Simulation summary

According to r2SCANh, C$_{12}$H$_{12}$N$_2$Te$_2$ in P$\bar{1}$ (ε_[001] = +3%, uniaxial) has a theoretical band gap of 2.11 eV.
According to DFT (PBEsol), LiTaSe$_3$ in R3c has a theoretical band gap of 0.55 eV.
According to hybrid DFT (HSE06), NaAgZnSnS$_4$ in I$\bar{4}$ has a theoretical band gap of 2.09 eV.
At the DFT (r2SCAN) level, MgCdZn$_4$Se$_6$ in P3m1 (ε_[1$\bar{1}$00] = -0.75%, uniaxial) shows a theoretical band gap of 1.47 eV.
According to vdW-DF2, L21 NbCo$_2$Al (ε_[001] = -1%, uniaxial) has a theoretical band gap of 0.00 eV.
At the evGW@r2SCAN level, Al6P3AsSb2 in P3m1 shows a theoretical band gap of 1.17 eV.
At the r2SCAN+rVV10 level, PdIn5 in P4/mmm (-1.5% uniaxial strain along [110]) shows a theoretical band gap of 0.00 eV.
According to DFT (r2SCAN), BaScRhO$_6$ in P$\bar{3}$1c (under biaxial strain of -2% in the (0001) plane) has a theoretical band gap of 0.00 eV.
At the BLYP level, Cs$_2$PdNiH$_6$ in P$\bar{3}$m1 shows a theoretical band gap of 0.27 eV.
According to MS0, WRu$_2$Ni$_3$Al$_4$ in P4mm (ε_[110] = +3%, uniaxial) has a theoretical band gap of 0.00 eV.
According to hybrid DFT (HSE06), Cu$_2$Al$_3$ in P$\bar{3}$m1 (+2.4% strain along [1$\bar{1}$00], no Poisson relaxation) has a theoretical band gap of 0.00 eV.
At the DFT (PBEsol) level, LaAu2ZnIn in P4/nmm shows a theoretical band gap of 0.00 eV.
At the hybrid DFT (HSE06) level, silver bismuth ditelluride in P4/mmm shows a theoretical band gap of 0.00 eV. Experiment gives AgBiTe2 (rocksalt (B1), Fm-3m) a band gap of 0.3 eV.
According to DD-RSH-CAM, Mg$_6$O$_5$Se in C2/m has a theoretical band gap of 5.28 eV.
According to r2SCAN+rVV10, GaBN$_2$ in Aem2 (pressurized to 1 GPa) has a theoretical band gap of 3.02 eV.
At the DFT (LDA) level, TaPtSi in Pnma shows a theoretical band gap of 0.00 eV.
At the GLLB-SC level, K$_3$TaSeTe$_3$ in R3m (+1% strain along [0001], no Poisson relaxation) shows a theoretical band gap of 2.43 eV.
According to hybrid DFT (HSE06), LiTiIrSi in F$\bar{4}$3m has a theoretical band gap of 1.85 eV.
At the AM05 level, iron trigallide in P4$_2$/mnm (ε_[100] = +0.75%, uniaxial) shows a theoretical band gap of 0.39 eV.
At the hybrid DFT (HSE06) level, AgZnBi in C2/m shows a theoretical band gap of 0.00 eV.
At the HSEsol+SOC level, Nb$_2$Mn in I4/mmm shows a theoretical band gap of 0.00 eV.
According to DFT (r2SCAN), Ba$_3$ZnN$_2$O in P4/mmm has a theoretical band gap of 0.68 eV.
At the hybrid DFT (HSE06) level, HfRe$_2$S$_3$Se$_2$Te in Cm (under biaxial strain of -2.4% in the (001) plane) shows a theoretical band gap of 0.98 eV.
According to hybrid DFT (HSE06), C$_6$H$_{18}$Cl$_2$N$_2$Pd in C2/m has a theoretical band gap of 3.96 eV.
At the GW (G0W0@PBEsol) level, Bi$_5$Sb$_3$O$_{14}$ in P$\bar{1}$ shows a theoretical band gap of 2.22 eV.
At the HISS+SOC level, BaSrZr2O6 in R3m (at 10 GPa) (remark: doubtful: the cell's symmetry or starting geometry may have kept it from a lower structure) shows a theoretical band gap of 5.76 eV.
At the AM05 level, Ti2Ni4CdGa in P4/mmm (on the lattice of Ti2Ni4InGa) shows a theoretical band gap of 0.00 eV.
According to optB88-vdW, LuSe$_5$ in Cmcm has a theoretical band gap of 0.00 eV.
At the PBE0 level, rutile stannic oxide in P4$_2$/mnm shows a theoretical band gap of 3.46 eV. In the lab, it shows a band gap of 3.5 eV (rutile).
According to HISS, cubic monocalcium silicate perovskite in Pm$\bar{3}$m has a theoretical band gap of 7.32 eV.
According to DFT (PBEsol), InAl$_6$P$_7$ in R3m has a theoretical band gap of 0.92 eV.
According to HISS+SOC, CsRbPtC2 in P3m1 has a theoretical band gap of 1.89 eV.